compound, system, functional, remark, core-level Ti 2p3/2 binding-energy shift (relative to the substrate's own line) [eV]
clean TiN(100) slab, "surface Ti atom (bonded to H and 5 N; 0.1 Å above the adsorbate-free surface's top heavy atom; one of 2 alike) beside the adsorbed product of the step B2H6 → H* + B2H5* (B2H6 dissociates at its B-H bond), coverage 0.86 per nm²", RPBE ΔSCF on r2SCAN+rVV10 geometries, "its lab check passed, but had no case like this; the product may have lower forms", 0.19
"hydroxylated anatase TiO2(001), with 4.7 terminal OH per nm²", "surface Ti atom (bonded to 5 O, and to Cl of the adsorbate; 1.6 Å below the adsorbate-free surface's top heavy atom) beside intact adsorbed MoO2Cl2, coverage 0.78 per nm²", HSE06 ΔSCF on r2SCAN+rVV10 geometries, "its lab check passed, but had no case like this; the real surface's full reconstruction is left out; less sure for a transition metal in a compound", -0.12